Compound; Space group; Functional; Wavenumber of the highest-lying longitudinal polar phonon [cm⁻¹]
terbium(III) selenide (Tb2Se3); Pnma, No. 62; r2SCAN; 211
MoO(SO4); P-1, No. 2; r2SCAN+U and HSE06; 1264
bismuth iron molybdate (Bi3FeMo2O12); C2/c, No. 15; r2SCAN+U and HSE06; 909
huntite-type holmium aluminum borate; -; r2SCAN; 1468
K2PbO3; P63/mcm; r2SCAN; 473
kieserite-type MgSeO4·H2O; C2/c; r2SCAN; 3360
Sc2TeSe2; Immm, No. 71; r2SCAN and r2SCAN+rVV10; 312
Cu6ZrWS8; F-43m, No. 216; r2SCAN; 431